| formula | space group | theory | real part ε_1 of the complex permittivity for 633 nm light | ε″(633 nm) |
|---|---|---|---|---|
| MgZrZn17 | R3m | r2SCAN | -0.83 | 36 |
| Al3NdNi2 | P6/mmm | r2SCAN | 3.9 | 15 |
| Ge7Ir2La3 | Cmmm | r2SCAN | 3.6 | 22 |
| Eu2FGaO3 | P4/nmm | r2SCAN | 5.2 | 2.4 |
| MgSn | C2/m | r2SCAN | -3.0 | 26 |
| CaLa2Mg | P4/mmm | r2SCAN | -9.7 | 15 |
| AlSi2Th2 | Immm | r2SCAN | -0.20 | 27 |
| GaPt2Sr2 | Immm | r2SCAN | -2.9 | 9.0 |
| Ba3Au2 | P-3m1 | r2SCAN | -5.9 | 6.7 |
| AgGa3Y | I4mm | r2SCAN | -2.3 | 37 |
| CaY6S8 | Fm-3m | r2SCAN | -1.5 | 1.2 |
| CsCl-type EuTe | - | r2SCAN+rVV10 | 9.4 | 3.1 |
| PdPt9Zn2 | P4/mmm | r2SCAN | -19 | 23 |
| Ba2Pd17 | R-3m | r2SCAN | -7.7 | 18 |
| CaNi4In | F-43m | r2SCAN | -13 | 14 |
| SrMgIn2 | P4/mmm | r2SCAN | -11 | 11 |
| GaIn2Sr6 | Fmmm | r2SCAN | -7.9 | 6.8 |
| antiperovskite CTlY3 | Pm-3m | r2SCAN | 6.9 | 17 |
| N3Y4Zn | P6_3/mmc | r2SCAN | 1.0 | 3.9 |
| tetragonal H2Ti | - | r2SCAN | -3.0 | 18 |
| GaNb3Ru4 | R-3m | r2SCAN | 16 | 34 |
| C2HfTa | P4/mmm | r2SCAN | 0.41 | 5.3 |
| CHfSbTi | P6_3mc | r2SCAN | -1.1 | 21 |
| Sr2Ag6ZnIn | C2/m | r2SCAN | -13 | 12 |
| Co2Si3 | P-3m1 | r2SCAN | 10 | 16 |
| BaTe2Y | R-3m | r2SCAN+rVV10 | 2.3 | 1.3 |
| CoY | R-3m | r2SCAN+rVV10 | 2.7 | 16 |
| MgSn8Sr2 | P4/mmm | r2SCAN | -24 | 17 |
| Sr2GaSnAs | P21/m | r2SCAN+rVV10 | 7.2 | 9.9 |
| Ag2NSr5 | Fmmm | r2SCAN+rVV10 | -2.0 | 5.0 |
| AsSSc4Se2 | P2/m | r2SCAN | -0.06 | 3.7 |
| SrPdAuAl2 | P4/nmm | r2SCAN | -8.3 | 15 |